DFT results

Sc2TiSnN (P4/mmm), Fe substituting for Sn, 12.5% Fe by r2SCAN (remark: doubtful: the cells may be in different spin or electronic states, so their differences needn't come from the stated change) -> D(E) averaged from about 0.4 eV below to about 0.4 eV above E<sub>F</sub> 0.607 states/eV per atom
tetragonal In<sub>2</sub>PAs (P4/mmm, No. 123), Sb incorporated on the As sublattice, substituted fraction x = 1/8 by BEEF-vdW (remark: doubtful: it includes the strain energy of another functional's geometry) -> substitutional energy 0.41 eV
Co5Ga4Al (P4/mmm), (110) surface, 4.0 Å film by HSE06 -> D(E) averaged from about 0.2 eV below to about 0.2 eV above E<sub>F</sub> 0.234 states/eV per atom, electron spin polarization in an energy window around E<sub>F</sub> 19.72 %, largest on-site spin moment 1.753 μ_B
orthorhombic TaW<sub>3</sub> (Immm, No. 71), (010) slab, 9.0 Å thick by LDA -> D(E) averaged from about 0.2 eV below to about 0.2 eV above E<sub>F</sub> 0.666 states/eV per atom
trigonal ScIn<sub>4</sub>AlN<sub>6</sub> (P3m1, No. 156), Sn incorporated on the In sublattice (site 3 of 4), substituted fraction x = 1/16 by HSE06 -> calculated widest band gap in the vicinity of the Fermi level 1.432 eV, calculated energy of the lowest unoccupied state relative to the highest occupied state 0.000 eV
AgAuS (P21/m) by HSE06+D3(BJ) -> calculated widest band gap in the vicinity of the Fermi level 0.877 eV, calculated energy of the lowest unoccupied state relative to the highest occupied state 0.877 eV
trigonal BaHfV<sub>2</sub>O<sub>8</sub> (P-3m1, No. 164), N incorporated on the O sublattice (3-fold site), N doping level: 12.5% by PBEsol -> total magnetic moment per cell 1 μ_B, largest on-site spin moment 0.513 μ_B
ZnAl2O4 spinel (Fd-3m), Ir substituting for Zn, 1 in 8 by HLE16 -> total magnetic moment per cell 3 μ_B, largest on-site spin moment 2.275 μ_B
Ga2Al4AsSb5 (C2), neutral Sb-on-Al antisite (next to 4 Sb), 36-atom cell by r2SCAN+D3(BJ)-ATM -> total magnetic moment per cell 0.000 μ_B, largest on-site spin moment 0.000 μ_B
orthorhombic V<sub>3</sub>Cr (Immm, No. 71), (010) slab, 6.2 Å thick by PBEsol -> E<sub>surf</sub> 2.97 J m⁻²
ZnSiSb2 (I-42d), P substituting for Sb, 1 in 32 by r2SCAN -> substitutional energy -0.35 eV
monoclinic CaZn<sub>3</sub>Ge<sub>2</sub> (C2/m, No. 12), (110) slab, 7.8 Å thick by r2SCAN -> D(E) averaged from about 0.2 eV below to about 0.2 eV above E<sub>F</sub> 0.205 states/eV per atom